Computed values

Compound	Space group	Method	ΔEf [eV atom⁻¹]
Ga1 La1 Zn1	No. 44	PBEsol	-0.5